Simulation summary

## NdCu3Ni4O12 (R-3)
DFT (r2SCAN) results
volume: 9.5 Å³/atom